DFT results

HSE06-D3//r2SCAN+rVV10 predicts that Hf(OiPr)4 adsorbed on α-cristobalite SiO2(101) with 4.9 single silanols per nm² (intact molecule, surface coverage 0.61 nm^-2) (remark: the same calculation in r2SCAN+rVV10 missed its lab check; counts from the monomer, though the vapour can be largely dimers; at best metastable, as a reacted form is lower in r2SCAN+rVV10) has an electronic adsorption energy ΔE_ads, exothermic negative of -1.65 eV.